DFT results

According to r²SCAN, Sr2SnPbO6 (I4/m) has a computed direct gap E_g,dir of 1.408 eV. According to HSEsol, ordered Sn0.5Ge2.5N4 (Pm) (ε_biax = -3.6% in the (001) plane, all other strains zero) has a computed direct gap E_g,dir of 3.343 eV.